Simulation summary

We ran rev-vdW-DF2 on Mo adatom bearing a cyclic CCHCHCHCHCH ligand on Mo(110) and found that its shortest bond between an Mo atom of the adsorbate and an Mo atom of the surface is 2.44 Å, its shortest adsorbate-to-substrate C–Mo bond distance is 2.16 Å, its Mo-C bond length of the adsorbed species is 2.13 Å and its d_max(C-C) within the adsorbate is 1.47 Å.